DFT results

Formula & Symmetry & Case & Functional & Remark & Result \\
\hline
NaSbTe2 & R3m & - & PBEsol & - & hole mass (harmonic mean over directions) 0.497 m_e; shear modulus (Hill average) 14.02 GPa; Young's modulus (Hill average) 36.61 GPa; elastic constant C11 56.67 GPa; elastic constant C12 21.09 GPa \\
pentaerythritol (C5H12O4) & - & at 4 GPa & LDA & - & hole mass (harmonic mean over directions) 2.177 m_e \\
BaPdS2 & Cmcm & -1% biaxial strain in the (001) plane & LDA & doubtful & hole mass (harmonic mean over directions) 1.278 m_e \\
Cd3GeS3Te & Amm2 & -4.5% biaxial strain in the (001) plane & GLLB-SC & - & hole mass (harmonic mean over directions) 0.586 m_e \\
SiSn & I-4 & -0.8% biaxial strain in the (001) plane & LDA & - & hole mass (harmonic mean over directions) 0.097 m_e \\
NaCuCdS2 & P3m1 & - & r²SCAN+rVV10 & doubtful & hole mass (harmonic mean over directions) 0.335 m_e \\
Tl3WO3F3 & R3 & at 2 GPa & PBEsol & - & hole mass (harmonic mean over directions) 1.871 m_e \\
Mg4CdHgS6 & P1 & - & BLYP+D3 & doubtful & hole mass (harmonic mean over directions) 0.608 m_e \\
CsKPb2As2 & P3m1 & - & WC & - & hole mass (harmonic mean over directions) 0.399 m_e \\
Mg2SnO4 & C2/m & +1.5% uniaxial strain along [100] & r2SCAN & - & hole mass (harmonic mean over directions) 2.233 m_e; energy relative to the unstrained cell 1.273 meV/atom; uniaxial stress, positive in tension 2.647 GPa \\
Al3BP4 & R3m & - & revTPSS & - & hole mass (harmonic mean over directions) 0.345 m_e \\
TiSiC2 & P63mc & - & LDA & doubtful & hole mass (harmonic mean over directions) 1.540 m_e \\